DFT results

Q: What does PBE0 give for cubic barium titanium oxide (Pm-3m)?
A: The second-order elastic constant C33 is 322 GPa, the second-order elastic constant C44 is 139 GPa and the second-order elastic constant C66 is 139 GPa.
In the lab, it shows a C44 of 108 GPa (cubic, single crystal, paraelectric phase).

Q: What does vdW-DF3-opt2 give for Au (gold)?
A: The second-order elastic constant C33 is 171 GPa, the second-order elastic constant C44 is 30.4 GPa and the second-order elastic constant C66 is 30.4 GPa.
Measurements on it find a C44 of 42 GPa (fcc).

Task: estimate the BLYP result for titanium silicocarbide MAX phase.
Answer: second-order elastic constant C33 314 GPa, second-order elastic constant C44 125 GPa and second-order elastic constant C66 123 GPa

Q: What does vdW-DF-cx give for monoclinic CDP (P2_1/m)?
A: The second-order elastic constant C33 is 36.8 GPa, the second-order elastic constant C44 is 10.5 GPa and the second-order elastic constant C66 is 8.5 GPa.

Task: estimate the vdW-DF2 result for Li2B4O7 (dilithium tetraborate) (I4_1cd).
Answer: second-order elastic constant C33 43.8 GPa, second-order elastic constant C44 54.4 GPa and second-order elastic constant C66 52.2 GPa
In experiments on Li2B4O7 (I41cd), the C33 is 55.4 GPa (tetragonal), the C44 is 57.3 GPa (tetragonal) and the C66 is 48.2 GPa (single crystal, 298 K, plate resonance).

Task: estimate the rev-vdW-DF2 result for Ca4GdO(BO3)3 (gadolinium calcium oxoborate) (Cm).
Answer: second-order elastic constant C33 160 GPa, second-order elastic constant C44 27.5 GPa and second-order elastic constant C66 50.6 GPa

Task: estimate the B3LYP result for cubic rubidium tetrahydroborate (F-43m).
Answer: second-order elastic constant C33 25.1 GPa, second-order elastic constant C44 5.2 GPa and second-order elastic constant C66 5.2 GPa

Q: What does r2SCAN+rVV10 give for scandium orthoaluminate perovskite (Pnma)?
A: The second-order elastic constant C33 is 416 GPa, the second-order elastic constant C44 is 130 GPa and the second-order elastic constant C66 is 171 GPa.